DFT results

At the r²SCAN level, a neutral Ga-on-Ir antisite in Y2Ir3Ga (space group R-3m) (24-atom cell) (remark: doubtful: the average over energy may be far from the value at the Fermi level itself, and can even change the other way) shows an electronic density of states near the Fermi level (within about 0.4 eV) of 0.527 states/eV per atom.
According to r²SCAN, Y2NBi (100) (space group P4/nmm, No. 129) (4.5 Å thick) has an E_vac − E_VBM of 3.73 eV.
At the vdW-DF-cx level, laurionite-type SrHOI (010) (10.5 Å thick) (remark: doubtful: it includes the strain energy of another functional's geometry) shows a surface energy of 0.64 J m⁻².
At the r²SCAN level, the (100) surface of YPtAg2 (space group I4/mmm) (6.0 Å film) shows an avg. NN distance rNN of 2.854 angstrom, a film thickness (nucleus to nucleus) of 4.136 angstrom and a minimum interatomic distance of 2.800 angstrom.
According to LDA, a neutral Cu-on-As antisite defect (CuAs) in CuAsSe2 (space group Pnma, No. 62) (supercell size: 32 atoms) has a calculated gap between the highest occupied and lowest unoccupied levels of 0.000 eV.
According to SevenNet-l3i5 (machine-learned potential), MoPb3O8 (space group Immm, No. 71) has a shear modulus (VRH average) of 34.03 GPa, an aggregate Young's modulus Y (VRH) of 90.42 GPa, an ω_max(Γ) of the simulation cell of 623.5 1/cm, a VRH Poisson's ratio of 0.329, a polycrystalline longitudinal elastic wave velocity vl of 4.095 km s⁻¹ and a transverse elastic wave velocity in the polycrystal of 2.070 km s⁻¹.
At the HSE06 level, Pt2Ni3Al5 (110) (space group P4/mmm, No. 123) (8.3 Å thick) shows a calculated bandgap of 0.00 eV.
According to GGA-PBEsol, FeCo7Ni2 (space group P3m1) has a unit-cell parameter a of 2.455 angstrom and a c of 19.98 angstrom.
According to HSE06, B substituting for C (site 2 of 8) in WSi7C8 (space group Pm) (1 in 16) (remark: doubtful: it includes the strain energy of another functional's geometry) has a substitution energy E_sub of 1.44 eV.
At the r²SCAN level, Sc3Ag2Ga4 (001) (space group C2/m, No. 12) (21.8 Å thick) shows an electronic density of states near the Fermi level (within about 0.2 eV) of 0.488 states/eV per atom.
At the r²SCAN level, Au2Al (110) (space group Fm-3m, No. 225) (12.7 Å thick) shows an avg. NN distance rNN of 2.591 angstrom, a film thickness (nucleus to nucleus) of 10.60 angstrom and a minimum interatomic distance of 2.562 angstrom.
According to r²SCAN, KTl (space group P63/mmc, No. 194) has a unit-cell parameter a of 5.384 angstrom and a c of 12.41 angstrom.
At the HISS level, Fe6Pd8CoNi (space group Cmmm, No. 65) shows an electronic density of states near the Fermi level (within about 0.4 eV) of 0.298 states/eV per atom, a spin polarization near the Fermi level of -37.59 % and a largest on-site spin moment of 3.551 Bohr magnetons.
According to BLYP, In4AlN2As3 (11-20) (space group R3m, No. 160) (3.9 Å thick) has an E_vac − E_VBM of 4.68 eV.
At the PBEsol+D3(BJ) level, a (001) film of BaSnBi2 (about 9 Å thick (on the ordered crystal's own axes)) shows an electronic density of states near the Fermi level (within about 0.2 eV) of 0.543 states/eV per atom.
According to r2SCAN+rVV10, Y substituting for Zr in C15 ZrCr2 (space group Fd-3m) (1 in 8) (remark: doubtful: the average over energy may be far from the value at the Fermi level itself, and can even change the other way) has an electronic density of states near the Fermi level (within about 0.4 eV) of 0.890 states/eV per atom.
At the GGA-PBEsol level, CaPdAlSi2 (space group I-4m2, No. 119) shows an electronic density of states near the Fermi level (within about 0.2 eV) of 0.218 states/eV per atom, a shear modulus (VRH average) of 55.98 GPa, an aggregate Young's modulus Y (VRH) of 142.1 GPa, an elastic modulus C11 of 165.8 GPa, an elastic modulus C12 of 51.45 GPa and an elastic modulus C13 of 71.23 GPa.
At the r²SCAN level, Cu2ZrSSeTe (space group P-1, No. 2) shows a unit-cell parameter a of 3.954 angstrom, a lattice constant b of 7.255 angstrom and a c of 9.932 angstrom.
At the GGA-PBEsol level, IrPt3Sb8 (space group R-3, No. 148) shows a mean atomic volume of 22.3 Å³ per atom.
At the SevenNet-l3i5 (machine-learned potential) level, Ni8Cu (space group I4/mmm, No. 139) shows a shear modulus (VRH average) of 80.48 GPa, an aggregate Young's modulus Y (VRH) of 213.1 GPa, an elastic modulus C11 of 334.3 GPa, an elastic modulus C12 of 97.36 GPa, an elastic modulus C13 of 172.2 GPa and an elastic modulus C33 of 264.6 GPa.
According to HSE06, a neutral B vacancy defect (VB) in Ga2AlBAs4 (space group R3m, No. 160) (supercell size: 72 atoms) has a calculated largest gap near EF of 0.596 eV and a calculated gap between the highest occupied and lowest unoccupied levels of 0.000 eV.
At the r2SCAN+rVV10 level, NbPd6Cu (space group P4/mmm, No. 123) shows an electronic density of states near the Fermi level (within about 0.4 eV) of 0.699 states/eV per atom.
According to GGA-PBEsol, the (11-20) surface of 6R-CaSi2 (space group R-3m) (3.9 Å film) has an electronic density of states near the Fermi level (within about 0.2 eV) of 0.471 states/eV per atom.
At the r²SCAN level, In4PAs2Sb (100) (space group I-42m, No. 121) (12.3 Å thick) (remark: doubtful) shows a work function of 4.63 eV.